First-principles data

DFT-r2SCAN gives ordered Hf1.5Zr0.5N [C2/m] a Re(ε) at 633 nm of 5.7 and an imaginary permittivity ε″ at 633 nm of 14.

DFT-r2SCAN predicts that Hf6FeSi2 [P-62m] has a worst-axis ρ_0λ of 27.7 ×10⁻¹⁶ Ω m² and a degree of transport spin polarisation of 20 %.

DFT-r2SCAN gives La5Si3O [I4/mcm] a bulk modulus (K) of 55.7 GPa.

r2SCAN+rVV10 gives TlHgCl3 [Pnma] an electron mass parallel to the c-axis of 0.57 m_0, an electron effective mass along [010] of 0.90 m_0 and an electron effective mass along [100] of 2.1 m_0.

DFT-r2SCAN predicts that La2Cu3Ag [Fmmm] has a Drude plasma frequency of 4.57 eV, a root-mean-square Fermi velocity of 5.44 ×10⁵ m/s, a resistivity–mean free path product (ρλ) of 13.5 ×10⁻¹⁶ Ω m², a min. plasma freq. of 3.80 eV, a largest intraband plasma frequency of 4.98 eV and a product of resistivity and electron mean free path along the most favourable axis of 11.6 ×10⁻¹⁶ Ω m².

DFT-r2SCAN gives In2Sn5 [R-3m] a Drude plasma frequency of 9.02 eV, a root-mean-square Fermi velocity of 12.7 ×10⁵ m/s, a resistivity–mean free path product (ρλ) of 8.05 ×10⁻¹⁶ Ω m², a min. plasma freq. of 8.53 eV, a largest intraband plasma frequency of 9.25 eV and a product of resistivity and electron mean free path along the most favourable axis of 7.73 ×10⁻¹⁶ Ω m².

DFT-r2SCAN predicts that Ag4Mo2O9 [P-1] has a total magnetic moment per atom of 0.0 μB per atom.

r2SCAN+rVV10 predicts that LaY2As3 [P-3m1] has a d_NN(Y–As) of 2.93 angstrom and a d_NN(La–As) of 3.04 angstrom.

r2SCAN shifted to the HSE06 gap gives aluminum oxide [P21/m] an energy at which direct absorption first reaches 1 per micrometre of 6.14 eV, a calculated absorption onset energy minus bandgap of 0.48 eV, an energy at which direct absorption first reaches 10 per micrometre of 7.59 eV, a direct optical absorption coefficient α at λ = 589 nm of 0.00 per μm and a limiting efficiency of a 0.5-micrometre-thick solar cell based on the direct absorption spectrum of 0.0 %.

DFT-r2SCAN gives Sc12Pd6Bi [Im-3] a colour parameter L* of 78, a CIELAB a* (+ red, − green) of -4, a CIE b* of 9 and a C* of 10.

DFT-r2SCAN gives Ti3ZnC [C2/m] a Re(ε) at 633 nm of 2.3 and an imaginary permittivity ε″ at 633 nm of 19.

DFT-r2SCAN gives trigonal gadolinium trihydride a band-gap shift per unit pressure of -27.5 meV/GPa, a calculated slope of E_g versus the natural logarithm of volume of 2.15 eV, a calculated derivative of the smallest direct gap with respect to ln V of 2.15 eV, a relative change in magnetic moment per unit volumetric strain, (dM/M)/(dV/V) of 0.01 and a bulk modulus (K) of 78.1 GPa. In the lab, it shows a bulk modulus of 80 GPa (hcp, pressure derivative fixed at 4, X-ray compression).